Calculated properties

crystal  space group  method  result
Fe2P  P-62m  r2SCAN  interband ε2 at 3 eV 16; interband ε2 at 5 eV 8.9
monoclinic ZnSc6S5  C2/m  r2SCAN  interband ε2 at 0.5 eV 33; interband ε2 at 0.75 eV 28; interband ε2 at 1 eV 27; interband ε2 at 1.25 eV 25; interband ε2 at 1.5 eV 20; interband ε2 at 2 eV 11
hexagonal Mg2RhIn3  P63/mmc  r2SCAN  interband ε2 at 0.5 eV 81; interband ε2 at 0.75 eV 39; interband ε2 at 1 eV 27; interband ε2 at 1.25 eV 29; interband ε2 at 1.5 eV 29; interband ε2 at 2 eV 24
orthorhombic Sc4SnCBi  Cmcm  r2SCAN  interband ε2 at 3 eV 13; interband ε2 at 5 eV 9.4